DFT results

| Crystal | Space group | Method | Remark | Energy of mixing from SbGa3Se4Te2 and SbGa3Se4S2 in the Cm structure [meV/atom] |
|---|---|---|---|---|
| SbGa3Se4TeS | Cm | PET-MAD-S 1.6 (machine-learned potential) | doubtful: the cell and its end members may not have kept one structure | 22.35 |